Calculated properties

C15H19N [P-1] was studied in r²SCAN+rVV10 shifted to the HSE06 gap, where its onset of direct absorption at 1 per μm equals 4.76 eV, its calculated onset above band gap equals 0.05 eV, its onset of direct absorption at 10 per μm equals 5.86 eV, its direct absorption at 589 nm equals 0.00 per μm and its efficiency of an ideal solar cell 0.5 μm thick by direct absorption equals 0.0 %.
O4 Si1 Sr2 [P21/m] was studied in r²SCAN shifted to the HSE06 gap, where its onset of direct absorption at 1 per μm equals 6.45 eV, its calculated onset above band gap equals 0.24 eV, its onset of direct absorption at 10 per μm equals 7.51 eV, its direct absorption at 589 nm equals 0.00 per μm and its efficiency of an ideal solar cell 0.5 μm thick by direct absorption equals 0.0 %.
O6 Rb1 Ta1 Te1 [P-31c] was studied in r²SCAN shifted to the HSE06 gap, where its onset of direct absorption at 1 per μm equals 4.75 eV, its calculated onset above band gap equals 0.71 eV, its onset of direct absorption at 10 per μm equals 5.32 eV, its direct absorption at 589 nm equals 0.00 per μm and its efficiency of an ideal solar cell 0.5 μm thick by direct absorption equals 0.0 %.
Within r²SCAN+rVV10 shifted to the HSE06 gap, C6H4Cl2MnN2 [P21/c] is found to have an onset of direct absorption at 1 per μm of 3.92 eV, a calculated onset above band gap of 0.50 eV, an onset of direct absorption at 10 per μm of 5.65 eV, a direct absorption at 589 nm of 0.00 per μm and an efficiency of an ideal solar cell 0.5 μm thick by direct absorption of 0.7 %.
GdInBr6 (gadolinium indium bromide) [C2] was studied in r²SCAN+rVV10 shifted to the HSE06 gap, where its onset of direct absorption at 1 per μm equals 3.86 eV, its calculated onset above band gap equals 0.16 eV, its onset of direct absorption at 10 per μm equals 4.11 eV, its direct absorption at 589 nm equals 0.00 per μm and its efficiency of an ideal solar cell 0.5 μm thick by direct absorption equals 0.2 %.
Within r²SCAN shifted to the HSE06 gap + spin-orbit coupling, BaPbI4 (barium lead iodide) [C2/m] is found to have an onset of direct absorption at 1 per μm of 2.86 eV, a calculated onset above band gap of 0.09 eV, an onset of direct absorption at 10 per μm of 3.17 eV, a direct absorption at 589 nm of 0.00 per μm and an efficiency of an ideal solar cell 0.5 μm thick by direct absorption of 6.0 %.
Within r²SCAN shifted to the HSE06 gap, γ-BiB3O6 is found to have an onset of direct absorption at 1 per μm of 5.24 eV, a calculated onset above band gap of 0.31 eV, an onset of direct absorption at 10 per μm of 5.75 eV, a direct absorption at 589 nm of 0.00 per μm and an efficiency of an ideal solar cell 0.5 μm thick by direct absorption of 0.0 %.
C6H14S2Te [P-1] was studied in r²SCAN+rVV10 shifted to the HSE06 gap, where its onset of direct absorption at 1 per μm equals 3.83 eV, its calculated onset above band gap equals 0.15 eV, its onset of direct absorption at 10 per μm equals 4.30 eV, its direct absorption at 589 nm equals 0.00 per μm and its efficiency of an ideal solar cell 0.5 μm thick by direct absorption equals 0.2 %.
Within r²SCAN shifted to the HSE06 gap, Bi3AuO6 (bismuth gold oxide) [Cmc21] is found to have an onset of direct absorption at 1 per μm of 2.91 eV, a calculated onset above band gap of 0.11 eV, an onset of direct absorption at 10 per μm of 3.26 eV, a direct absorption at 589 nm of 0.00 per μm and an efficiency of an ideal solar cell 0.5 μm thick by direct absorption of 5.4 %.
Within r²SCAN+rVV10 shifted to the HSE06 gap, Br4 Cl3 S1 Sc3 [P3m1] is found to have an onset of direct absorption at 1 per μm of 3.87 eV, a calculated onset above band gap of 0.03 eV, an onset of direct absorption at 10 per μm of 4.33 eV, a direct absorption at 589 nm of 0.00 per μm and an efficiency of an ideal solar cell 0.5 μm thick by direct absorption of 0.1 %.
KBr·H2O [Pmma] was studied in r²SCAN+rVV10 shifted to the HSE06 gap, where its onset of direct absorption at 1 per μm equals 5.79 eV, its calculated onset above band gap equals 0.08 eV, its onset of direct absorption at 10 per μm equals 6.54 eV, its direct absorption at 589 nm equals 0.00 per μm and its efficiency of an ideal solar cell 0.5 μm thick by direct absorption equals 0.0 %.
Within r²SCAN+rVV10 shifted to the HSE06 gap, Br1 Cl5 K6 [C2/m] is found to have an onset of direct absorption at 1 per μm of 6.30 eV, a calculated onset above band gap of 0.03 eV, an onset of direct absorption at 10 per μm of 7.12 eV, a direct absorption at 589 nm of 0.00 per μm and an efficiency of an ideal solar cell 0.5 μm thick by direct absorption of 0.0 %.
Ba1 O4 S1 [I41/amd] was studied in r²SCAN shifted to the HSE06 gap, where its onset of direct absorption at 1 per μm equals 7.92 eV, its calculated onset above band gap equals 0.19 eV, its onset of direct absorption at 10 per μm equals 8.15 eV, its direct absorption at 589 nm equals 0.00 per μm and its efficiency of an ideal solar cell 0.5 μm thick by direct absorption equals 0.0 %.
La2UO6 (lanthanum uranium oxide) [Immm] was studied in r²SCAN shifted to the HSE06 gap, where its onset of direct absorption at 1 per μm equals 3.67 eV, its calculated onset above band gap equals 0.43 eV, its onset of direct absorption at 10 per μm equals 3.97 eV, its direct absorption at 589 nm equals 0.00 per μm and its efficiency of an ideal solar cell 0.5 μm thick by direct absorption equals 0.9 %.
C3H3O3N2Br [P21/m] was studied in r²SCAN+rVV10 shifted to the HSE06 gap, where its onset of direct absorption at 1 per μm equals 4.36 eV, its calculated onset above band gap equals 0.23 eV, its onset of direct absorption at 10 per μm equals 4.54 eV, its direct absorption at 589 nm equals 0.00 per μm and its efficiency of an ideal solar cell 0.5 μm thick by direct absorption equals 0.0 %.
Within r²SCAN shifted to the HSE06 gap, CaSc2TiO6 [R3] is found to have an onset of direct absorption at 1 per μm of 5.24 eV, a calculated onset above band gap of 0.04 eV, an onset of direct absorption at 10 per μm of 5.30 eV, a direct absorption at 589 nm of 0.00 per μm and an efficiency of an ideal solar cell 0.5 μm thick by direct absorption of 0.0 %.
Within r²SCAN+U shifted to the HSE06 gap, B12 Co2 Na2 O21 [C2/c] is found to have an onset of direct absorption at 1 per μm of 5.09 eV, a calculated onset above band gap of 0.23 eV, an onset of direct absorption at 10 per μm of 8.17 eV, a direct absorption at 589 nm of 0.00 per μm and an efficiency of an ideal solar cell 0.5 μm thick by direct absorption of 0.0 %.
Within r²SCAN+rVV10 shifted to the HSE06 gap, MFM-300(V(III)) (C16H8O10V2) is found to have an onset of direct absorption at 1 per μm of 3.27 eV, a calculated onset above band gap of 0.15 eV, an onset of direct absorption at 10 per μm of 4.33 eV, a direct absorption at 589 nm of 0.00 per μm and an efficiency of an ideal solar cell 0.5 μm thick by direct absorption of 0.8 %.
KZnMnBr5 (potassium zinc manganese bromide) [C2/c] was studied in r²SCAN+U+rVV10 shifted to the HSE06 gap, where its onset of direct absorption at 1 per μm equals 4.73 eV, its calculated onset above band gap equals 0.41 eV, its onset of direct absorption at 10 per μm equals 5.02 eV, its direct absorption at 589 nm equals 0.00 per μm and its efficiency of an ideal solar cell 0.5 μm thick by direct absorption equals 0.0 %.
CaAg2HgCl6 (calcium silver mercury chloride) [R3] was studied in r²SCAN+rVV10 shifted to the HSE06 gap, where its onset of direct absorption at 1 per μm equals 3.37 eV, its calculated onset above band gap equals 0.48 eV, its onset of direct absorption at 10 per μm equals 4.03 eV, its direct absorption at 589 nm equals 0.00 per μm and its efficiency of an ideal solar cell 0.5 μm thick by direct absorption equals 2.5 %.
C14H30CoN2O16 [P-1] was studied in r²SCAN+U+rVV10 shifted to the HSE06 gap, where its onset of direct absorption at 1 per μm equals 4.04 eV, its calculated onset above band gap equals 0.07 eV, its onset of direct absorption at 10 per μm equals 4.52 eV, its direct absorption at 589 nm equals 0.00 per μm and its efficiency of an ideal solar cell 0.5 μm thick by direct absorption equals 0.0 %.
Within r²SCAN+U shifted to the HSE06 gap, SrLa2Cr2O7 [I4/mmm] is found to have an onset of direct absorption at 1 per μm of 4.19 eV, a calculated onset above band gap of 0.75 eV, an onset of direct absorption at 10 per μm of 4.86 eV, a direct absorption at 589 nm of 0.00 per μm and an efficiency of an ideal solar cell 0.5 μm thick by direct absorption of 0.1 %.
Within r²SCAN+rVV10 shifted to the HSE06 gap, C11H15Cl2NO2 [P21] is found to have an onset of direct absorption at 1 per μm of 5.18 eV, a calculated onset above band gap of 0.00 eV, an onset of direct absorption at 10 per μm of 5.34 eV, a direct absorption at 589 nm of 0.00 per μm and an efficiency of an ideal solar cell 0.5 μm thick by direct absorption of 0.0 %.
O12 P3 Rb1 Ti2 [R-3c] was studied in r²SCAN shifted to the HSE06 gap, where its onset of direct absorption at 1 per μm equals 4.56 eV, its calculated onset above band gap equals 0.11 eV, its onset of direct absorption at 10 per μm equals 4.67 eV, its direct absorption at 589 nm equals 0.00 per μm and its efficiency of an ideal solar cell 0.5 μm thick by direct absorption equals 0.0 %.
Within r²SCAN+rVV10 shifted to the HSE06 gap, C34H18O20Sr5 [P-1] is found to have an onset of direct absorption at 1 per μm of 4.67 eV, a calculated onset above band gap of 0.00 eV, an onset of direct absorption at 10 per μm of 4.78 eV, a direct absorption at 589 nm of 0.00 per μm and an efficiency of an ideal solar cell 0.5 μm thick by direct absorption of 0.0 %.
Within r²SCAN+U shifted to the HSE06 gap, Sr2CrO4 [Pnma] is found to have an onset of direct absorption at 1 per μm of 3.38 eV, a calculated onset above band gap of 0.31 eV, an onset of direct absorption at 10 per μm of 3.75 eV, a direct absorption at 589 nm of 0.00 per μm and an efficiency of an ideal solar cell 0.5 μm thick by direct absorption of 1.8 %.
O3 Po1 Ra1 [P21/m] was studied in r²SCAN+rVV10 shifted to the HSE06 gap, where its onset of direct absorption at 1 per μm equals 2.95 eV, its calculated onset above band gap equals 0.07 eV, its onset of direct absorption at 10 per μm equals 4.14 eV, its direct absorption at 589 nm equals 0.00 per μm and its efficiency of an ideal solar cell 0.5 μm thick by direct absorption equals 4.7 %.
Ac1 F1 O4 S1 [C2/m] was studied in r²SCAN shifted to the HSE06 gap, where its onset of direct absorption at 1 per μm equals 8.34 eV, its calculated onset above band gap equals 0.81 eV, its onset of direct absorption at 10 per μm equals 8.60 eV, its direct absorption at 589 nm equals 0.00 per μm and its efficiency of an ideal solar cell 0.5 μm thick by direct absorption equals 0.0 %.
Mg1 Na2 O4 Si1 [Pna21] was studied in r²SCAN shifted to the HSE06 gap, where its onset of direct absorption at 1 per μm equals 6.47 eV, its calculated onset above band gap equals 0.82 eV, its onset of direct absorption at 10 per μm equals 6.90 eV, its direct absorption at 589 nm equals 0.00 per μm and its efficiency of an ideal solar cell 0.5 μm thick by direct absorption equals 0.0 %.
Within r²SCAN+U shifted to the HSE06 gap, Co1 H1 O5 P1 Zn1 [P-1] is found to have an onset of direct absorption at 1 per μm of 4.93 eV, a calculated onset above band gap of 0.50 eV, an onset of direct absorption at 10 per μm of 6.63 eV, a direct absorption at 589 nm of 0.00 per μm and an efficiency of an ideal solar cell 0.5 μm thick by direct absorption of 0.0 %.
C7H8FNO2S [P21/c] was studied in r²SCAN+rVV10 shifted to the HSE06 gap, where its onset of direct absorption at 1 per μm equals 4.91 eV, its calculated onset above band gap equals 0.07 eV, its onset of direct absorption at 10 per μm equals 5.13 eV, its direct absorption at 589 nm equals 0.00 per μm and its efficiency of an ideal solar cell 0.5 μm thick by direct absorption equals 0.0 %.
Within r²SCAN+U shifted to the HSE06 gap, H1 O9 Sr2 V3 [P21/m] is found to have an onset of direct absorption at 1 per μm of 3.88 eV, a calculated onset above band gap of 0.75 eV, an onset of direct absorption at 10 per μm of 4.13 eV, a direct absorption at 589 nm of 0.00 per μm and an efficiency of an ideal solar cell 0.5 μm thick by direct absorption of 0.4 %.